Calculated properties

gaseous HfOI2, name: diiodooxohafnium by r2SCAN-D4//ωB97X-D3(BJ) (remark: not checked against measurements) => vertical ionization energy 9.40 eV, adiabatic ionization energy 9.21 eV, adiabatic electron affinity 2.39 eV
amorphous Ga-Zn oxide (Ga:Zn = 1:2), O atom (bonded to 2 Ga and 1 Zn; 2.66 Å from the defect) at interstitial H (charge +1; as a hydroxyl; nearest metals Ga at 2.4 Å, Zn at 2.4 Å, Zn at 2.4 Å, Zn at 2.7 Å and Zn at 2.9 Å) by LAK on r2SCAN geometries (remark: such values missed their lab check; a learned potential made the glass; includes a lasting rearrangement of the glass) => quadrupole coupling C_Q of ¹⁷O 5.58 MHz